First-principles data

Within PBEsol on r2SCAN+rVV10 geometries, Y in place of Hf paired with a vacancy of O at the 180° domain wall on (010) in polar orthorhombic (Pca21) HfO2 (with the tetragonal pattern kept and the polar layers in register, charge +1, defect at (0, 0, 0) and (0.25, -0.25, 0.25) of the non-polar parent's cell, 3-fold O site, one defect per 53 Å² of wall, wall moving with oxygen staying in its cation tetrahedron) (remark: not checked against measurements; the wall slides freely from some places; uncorrected for its images' field, which can attract the wall) is found to have a highest overall climb for the wall to pass the defect (easier direction) of 0.675 eV and a highest overall climb for the wall to pass the defect (harder direction) of 0.814 eV.

two paired substitutional Sc on Al sites at the 180° domain boundary on the (21-30) plane in wurtzite AlN (IDB* domain wall, kink-to-kink distance 2½ cells, step carried by the kinks already present, charge 0, two-site defect at (0.333, 0.667, 0) and (-0.667, -0.333, 0) of the nonpolar parent unit cell, planar defect density of 1 per 82 Å² of wall) was studied in LDA on r2SCAN+rVV10 geometries (remark: not checked against measurements), where its highest overall climb for the wall to pass the defect (easier direction) equals 1.057 eV, its highest overall climb for the wall to pass the defect (harder direction) equals 1.065 eV and its barrier for the same area of wall without the defect equals 0.976 eV.